In_Hf defect near the interface between amorphous HfO$_2$ and the amorphous InGaZnO$_4$ beneath it, within a-HfO$_2$, 5.7 Å beyond interface 1, first shell of 7 O by HISS (remark: one site in one model; shallow levels aren't counted) → stable charge with the Fermi level at the VBM of amorphous InGaZnO4 1 e, stable charge with the Fermi level at the CBM of amorphous InGaZnO4 -1 e
a-Ga-Zn-O (cation ratio Ga:Zn = 1:5), O atom (bonded to 4 Zn; 3.21 Å from the defect) at an O vacancy (charge 0; the missing O was bonded to 1 Ga and 3 Zn; nearest metals Ga at 1.6 Å, Zn at 1.7 Å, Zn at 2.6 Å, Zn at 2.8 Å and Ga at 3.2 Å) by r2SCAN (remark: such values missed their lab check; a learned potential made the glass) → quadrupole coupling C_Q of ¹⁷O 4.88 MHz, field-gradient asymmetry η 0.27
fluorine-modified monoclinic ZrO$_2$($\bar{1}$11) (formerly bare, O substituted by 2 F, 10.5 per nm²), recoil ejection of ZrF from the surface, outward-normal kick to the whole ZrF group incl. shared ligands, 3 Zr-O, 4 Zr-F and 1 F-Zr bonds to the surface, Zr 4.33 Å below the highest atom, 1.33 nm² cell, 0 K by r2SCAN+rVV10 on r2SCAN geometries (remark: not checked against measurements) → frozen-atom removal energy (to take neutral ZrF far away with every atom frozen) 21.87 eV
the reaction 2 Ni(iPr-dad)2(g) + 3 Al(CH3)3(g) → Ni2Al3(s) + 11 CH3CCH(g) + 8 HCN(g) + 39/2 H2(g), iPr-dad: 1,4-diisopropyl-1,4-diazabutadiene by rev-vdW-DF2 (remark: this method missed its lab check, putting depositions too far uphill) → electronic reaction energy 38.21 eV, reaction free energy with each gas at 1 bar (200 °C) 10.03 eV, reaction free energy with each gas at 1 bar (300 °C) 5.25 eV, reaction free energy with each gas at 1 bar (400 °C) 0.44 eV
bare (10$\bar{1}$0) face of AlN, surface Al atom (bonded to 3 N, and to F of the adsorbate; 0.8 Å below the adsorbate-free surface's top heavy atom; one of 3 alike) beside reacted F2 (split into 2 × F (on Al)), adsorption density 1.08 nm⁻² by r2SCAN+rVV10 (remark: other products may be lower) → shortest bond length Al-N 1.78 Å, longest bond length Al-N 1.89 Å, bond length Al-F (to the adsorbate) 1.80 Å
CF$_2$ adsorption on the pristine WC(0001) slab with W termination, adsorbed without dissociation, 1.14/nm² by r2SCAN+rVV10 (remark: at best metastable, as a reacted form is lower in r2SCAN+rVV10) → net Bader charge on the adsorbate -1.04 e, work function change on adsorption 0.08 eV
TiCl3 adsorbed on Si/Ti-terminated Ti5Si3(0001) by rev-vdW-DF2 (remark: the program warned about an electronic state) → zero-point energy change on adsorption 0.02 eV, net Bader charge on the adsorbate -0.58 e, work function change on adsorption (one adsorbate per 1.44 nm²) 0.24 eV, highest harmonic wavenumber of the adsorbate 283 cm-1
individual Zn adatom at the Hf(0001) B-step with triangular microfacets by transition-state theory on r2SCAN+rVV10 with PBEsol's prefactor (remark: this method missed its lab check on barriers; the slab's magnetism may be an artefact; the prefactor is assumed, and may be tenfold off) → rate per path of descending the step by exchange (25 °C) 14 s⁻¹, rate per path of descending the step by exchange (100 °C) 2600 s⁻¹, rate per path of descending the step by exchange (250 °C) 950000 s⁻¹, rate per path of descending the step by exchange (400 °C) 2.5e+07 s⁻¹
Si₂N dangling-bond center near the Si(001)–Si$_4$O$_5$N$_2$ interface after Cl addition, 4.5 Å into the a-Si$_4$O$_5$N$_2$ from interface 2 by HISS (remark: one site in one model; the site was built around H, so may be tight; a lower structure may be missing; not checked against measurements) → passivation reaction energy (negative if exothermic) exchanging atoms with Cl2 molecules (Fermi level at mid-gap of Si) -0.41 eV, passivation reaction energy (negative if exothermic) from HCl, releasing 1/2 H2 (Fermi level at mid-gap of Si) 0.61 eV
tetragonal (P42/nmc) HfO2 with N on 1.56% of the anion sites and H on 1.56% of the anion sites, stress-free, Hf32O62NH cell by PBEsol (remark: the same calculation in r2SCAN+rVV10 missed its lab check; functionals disagree widely) → mean static permittivity (at fixed strain) 83.7, lowest principal static permittivity (at fixed strain) 18.6, middle principal static permittivity (at fixed strain) 108.5, highest principal static permittivity (at fixed strain) 124.1
a-In-Zn-O (cation ratio In:Zn = 1:1), Zn atom (bonded to 4 O; 3.46 Å from the defect) at an O vacancy (charge 0; the missing O was bonded to 1 In and 2 Zn; nearest metals Zn at 1.7 Å, In at 1.8 Å, Zn at 2.3 Å, Zn at 3.4 Å and Zn at 3.5 Å) by LAK on r2SCAN geometries (remark: such values missed their lab check; a learned potential made the glass; the structure isn't a minimum in HSE06) → quadrupole coupling C_Q of ⁶⁷Zn 34.1 MHz
quartz (silicon dioxide) (P3$_2$21), S$_{\mathrm{O}}$–V$_{\mathrm{O}}$ complex, charge -1, spin 1/2, about C1 symmetry, nucleus: Si with 3 O at 1.66 to 1.68 Å and 1 Si at 2.37 Å, 2.37 Å from the atom with the most spin by PBEsol on HSE06 geometries (remark: a lower, rearranged state exists; the isotropic part lacks core polarization) → isotropic ²⁹Si hyperfine coupling a -461 MHz, axial ²⁹Si hyperfine coupling b (A∥ = a + 2b) -23.4 MHz
a-Ga-Zn-O (cation ratio Ga:Zn = 5:1), O atom (bonded to 3 Ga; 3.22 Å from the defect) at an O vacancy (charge +2; the missing O was bonded to 3 Ga; nearest metals Ga at 2.0 Å, Ga at 2.1 Å, Ga at 2.7 Å, Ga at 2.9 Å and Ga at 3.3 Å) by r2SCAN (remark: not checked against measurements; a learned potential made the glass; includes a lasting rearrangement of the glass; without the cell's charged background, about 0.2 eV higher per unit of positive charge; with the core hole its sign may differ) → initial-state O 1s binding-energy shift (relative to its element's mean in the defect-free film) 0.56 eV, initial-state O 1s binding-energy shift (relative to the same atom without the defect) -0.10 eV
CH$_2$CHCH$_2$-precovered (5.2 nm⁻²), Si-terminated NiSi$_2$(111) with adsorbed SiH$_3$Cl, slab area 1.15 × 10⁻¹⁴ cm² per cell by rev-vdW-DF2 (remark: this method missed its lab check on clean surfaces; the surface itself rearranges; the layer has a lower arrangement that the search missed; the search may have missed a lower arrangement of the layer) → adsorption energy (negative if bound) -0.31 eV, change in adsorption energy from the clean surface (positive if weaker) -0.01 eV
Al (Fm-3m), Os on Al's site by optB86b-vdW on r2SCAN geometries (remark: not checked against measurements) → solution energy (against bulk Os) -1.01 eV
zircon-type ZrSiO$_4$, Al$_{\mathrm{Si}}$–F$_{\mathrm{O}}$ complex, lowest-energy structure taken separately for each charge by HSE06 (remark: the supercell may bias an open shell's anisotropy; not checked against measurements) → lowest principal value of the elastic dipole (positive if it expands the crystal) (charge -1, Fermi level at the valence band top) 10.3 eV, middle principal value of the elastic dipole (positive if it expands the crystal) (charge -1, Fermi level at the valence band top) 12.5 eV, highest principal value of the elastic dipole (positive if it expands the crystal) (charge -1, Fermi level at the valence band top) 19.2 eV